Q: What does r2SCAN + SOC give for holes in BaSrTi2O6 (I4mm)?
A: The peak relaxation-time-normalized power factor at 300 K is 13 ×10¹⁰ W/(m K² s), the peak relaxation-time-normalized power factor at 600 K is 39 ×10¹⁰ W/(m K² s) and the peak relaxation-time-normalized power factor at 900 K is 65 ×10¹⁰ W/(m K² s).

Q: What does HSE06 + SOC give for holes in MgPdF6 (R-3) (remark: The holes are so heavy that they may hop rather than move in bands, which the calculation assumes)?
A: The peak relaxation-time-normalized power factor at 300 K is 19 ×10¹⁰ W/(m K² s), the peak relaxation-time-normalized power factor at 600 K is 21 ×10¹⁰ W/(m K² s) and the peak relaxation-time-normalized power factor at 900 K is 21 ×10¹⁰ W/(m K² s).

Q: What does r2SCAN + SOC give for electron carriers in Ba2YAuO6 (Fm-3m)?
A: The peak relaxation-time-normalized power factor at 300 K is 36 ×10¹⁰ W/(m K² s), the peak relaxation-time-normalized power factor at 600 K is 78 ×10¹⁰ W/(m K² s) and the peak relaxation-time-normalized power factor at 900 K is 110 ×10¹⁰ W/(m K² s).

Q: What does r2SCAN + SOC give for p-type carriers in Ca2Si5N8 (Cc)?
A: The peak relaxation-time-normalized power factor at 300 K is 10 ×10¹⁰ W/(m K² s), the peak relaxation-time-normalized power factor at 600 K is 14 ×10¹⁰ W/(m K² s) and the peak relaxation-time-normalized power factor at 900 K is 16 ×10¹⁰ W/(m K² s).

Q: What does HSE06 + SOC give for electron carriers in CdZnTeSe (R3m)?
A: The peak relaxation-time-normalized power factor at 300 K is 1.4 ×10¹⁰ W/(m K² s), the peak relaxation-time-normalized power factor at 600 K is 3.8 ×10¹⁰ W/(m K² s) and the peak relaxation-time-normalized power factor at 900 K is 6.8 ×10¹⁰ W/(m K² s).

Q: What does HSE06 + SOC give for p-type carriers in Ba2CaO3 (P-3m1)?
A: The peak relaxation-time-normalized power factor at 300 K is 25 ×10¹⁰ W/(m K² s), the peak relaxation-time-normalized power factor at 600 K is 43 ×10¹⁰ W/(m K² s) and the peak relaxation-time-normalized power factor at 900 K is 48 ×10¹⁰ W/(m K² s).

Q: What does HSE06 + SOC give for electron carriers in GaVO4 (gallium orthovanadate) (Cmcm)?
A: The peak relaxation-time-normalized power factor at 300 K is 22 ×10¹⁰ W/(m K² s), the peak relaxation-time-normalized power factor at 600 K is 34 ×10¹⁰ W/(m K² s) and the peak relaxation-time-normalized power factor at 900 K is 33 ×10¹⁰ W/(m K² s).

Q: What does r2SCAN + SOC give for electron carriers in SnS (stannous sulfide) (P-1) (remark: The undoped crystal's own electrons and holes change the coefficient by 10 μV/K or more up to 10¹⁸ per cm³ at 900 K, and the second set's often at heavier doping and lower temperature too. Those values hang on the gap, and on giving electrons and holes the same relaxation time. r2SCAN usually makes a gap too narrow. HSE06 gives these bands a gap of 0.99 eV)?
A: The peak relaxation-time-normalized power factor at 300 K is 9.3 ×10¹⁰ W/(m K² s), the peak relaxation-time-normalized power factor at 600 K is 29 ×10¹⁰ W/(m K² s) and the peak relaxation-time-normalized power factor at 900 K is 51 ×10¹⁰ W/(m K² s).

Task: estimate the r2SCAN + SOC result for electron carriers in LiP5 (Pna21).
Answer: maximum S²σ/τ at 300 K for abs(S) ≥ 100 μV/K 9.7 ×10¹⁰ W/(m K² s)

Task: estimate the HSE06 + SOC result for electrons in PdBr2 (C2/c).
Answer: maximum S²σ/τ at 300 K for abs(S) ≥ 100 μV/K 9.9 ×10¹⁰ W/(m K² s)

Q: What does r2SCAN + SOC give for holes in YAgSeS (P21)?
A: The maximum S²σ/τ at 600 K for abs(S) ≥ 100 μV/K is 8.4 ×10¹⁰ W/(m K² s).

Q: What does HSE06 + SOC give for electron carriers in In2Te2S (Imm2)?
A: The peak relaxation-time-normalized power factor at 300 K is 11 ×10¹⁰ W/(m K² s), the peak relaxation-time-normalized power factor at 600 K is 35 ×10¹⁰ W/(m K² s) and the peak relaxation-time-normalized power factor at 900 K is 65 ×10¹⁰ W/(m K² s).